Calculated properties

amorphous InGaZnO4 of low density (5.53 g/cm³), nearest metal to an H on metal at an O vacancy holding two H (charge 0) by r2SCAN ΔSCF (remark: not checked against measurements; a learned potential made the glass; some sites include a lasting rearrangement of the glass) => mean shift in Ga 2p core-electron binding energy (ΔCEBE) across 6 sites where the atom is gallium, measured from that element's average in the defect-free film -0.05 eV, minimum Ga 2p core-level binding-energy shift over 6 Ga sites (relative to the Ga mean in the defect-free film) -0.40 eV, Ga 2p core-level binding energy shift relative to the Ga average in the defect-free film (maximum over 6 sites where the atom is Ga) 0.45 eV, 1σ width of the Ga 2p core-level shift (CLS) distribution for the 6 sites where that species is Ga 0.28 eV, mean shift in Zn 2p core-electron binding energy (ΔCEBE) across 4 sites where the atom is zinc, measured from that element's average in the defect-free film 0.13 eV, minimum Zn 2p core-level binding-energy shift over 4 Zn sites (relative to the Zn mean in the defect-free film) -0.10 eV